Simulation summary

At the DD-RSH-CAM level, silver incorporated on the germanium sublattice (AgGe) in tetragonal GeO₂ (remark: this charge state isn't settled) shows a nearest-neighbour Ag–O distance, charge state -2 of 2.07 Å and a Δr(Ag) from the lattice site, q = -2 of 0.00 Å. According to hybrid DFT (HSE06), Ag on Bi's site in Aurivillius-phase SrBi2Ta2O9 [Cmc21] has a nearest-neighbour Ag–O distance, charge state +3 of 1.94 Å, a Δr(Ag) from the lattice site, q = +3 of 0.88 Å, a nearest-neighbour Ag–O distance, charge state +2 of 1.98 Å, a Δr(Ag) from the lattice site, q = +2 of 0.74 Å, a nearest-neighbour Ag–O distance, charge state 0 of 1.96 Å and a Δr(Ag) from the lattice site, q = 0 of 1.08 Å.